Calculated properties

We ran r2SCAN on Ca3YPd8 in R3m and found that its ε″ (interband, 0.5 eV) is 39, its ε″ (interband, 0.75 eV) is 55, its ε″ (interband, 1 eV) is 32, its ε″ (interband, 1.25 eV) is 28, its ε″ (interband, 1.5 eV) is 29 and its ε″ (interband, 2 eV) is 16.